| compound | case | method | remark | bond length d(W-H) [Å] | shortest W-W bond distance [Å] | longest W–W bond [Å] |
|---|---|---|---|---|---|---|
| bare W(110) | surface W atom (bonded to H and 10 W; level with the adsorbate-free surface's top heavy atom; one of 6 alike) beside reacted GeH4 (split into GeH (on W) and 3 × H (on W)), coverage 0.88 per nm² | r2SCAN+rVV10 | other products may be lower | 2.04 | 2.69 | 3.16 |